r2SCAN meta-GGA gives the (201) surface plane of orthorhombic Ga3Pd5 in Pbam an adsorption energy of whole H2S in r2SCAN of -0.64 eV.
r2SCAN meta-GGA predicts that the (113) surface of Sr4PdBi8 in Pmm2 has an adsorption energy of whole H2S in r2SCAN of -0.53 eV.
r2SCAN meta-GGA gives the (10-10) surface plane of hexagonal BiPd2Te in P-6m2 an adsorption energy of whole H2S in r2SCAN of -0.20 eV.
r2SCAN meta-GGA gives the (301) surface plane of tetragonal Pd8Co in I4/mmm an adsorption energy of whole H2S in r2SCAN of -0.78 eV.
r2SCAN meta-GGA predicts that the (11-21) surface plane of hexagonal Zn3Pd2Sr in P6/mmm has an adsorption energy of whole H2S in r2SCAN of -0.56 eV.
r2SCAN meta-GGA predicts that the (012) surface of Co3Ni5 in P2/m has an adsorption energy of whole H2S in r2SCAN of -0.62 eV.
r2SCAN meta-GGA gives the (0001) surface of D024 TiPd3 in P63/mmc an adsorption energy of whole H2S in r2SCAN of -0.60 eV.
r2SCAN meta-GGA gives the (20-1) surface plane of monoclinic AuPd4B in C2/c an adsorption energy of whole H2S in r2SCAN of -0.71 eV.